DFT results

CuAu-ordered In<sub>0.5</sub>Ga<sub>0.5</sub>P [No. 115]
functional: PBE+D3
Debye temperature from elastic wave velocities: 343.7 K

reidite (zirconium silicate) [No. 88], (001) surface plane, 13.3 Å thick layer
functional: rigid-ion Morse (force field)
surface formation energy: 1.7 J/m²

chromium tantalate [No. 31], (100) surface plane, 9.1 Å thick layer
functional: r2SCAN+rVV10
conduction band minimum below the vacuum level: 4.5 eV

In<sub>2</sub>Ga<sub>2</sub>AlAs<sub>5</sub> [No. 8], (010) surface plane, 8.2 Å thick layer
functional: HSE06@PBE
ionization potential (IP): 5.4 eV

MgHg2Zn3O6 [C2]
functional: DFT (PBEsol)
Mg–neighbour distance averaged over the 4 closest atoms: 1.986 angstrom
Hg–neighbour distance averaged over the 4 closest atoms: 2.248 angstrom

Ag3In [P-6m2], Au substituting for Ag (next to 9 Ag and 3 In), 16.7% Au
functional: DFT (PBE)
remark: doubtful
D(E) averaged from about 0.4 eV below to about 0.4 eV above E<sub>F</sub>: 0.295 states/eV per atom

tin dioxide [No. 152], (0001) surface plane, 10.6 Å thick layer
functional: r2SCAN meta-GGA
surface formation energy: 0.7 J/m²

Ti2Fe3Ga [P63/mmc]
functional: DFT-LDA
remark: doubtful: it includes the strain energy of another functional's geometry
E<sub>form</sub>: -0.4 eV per atom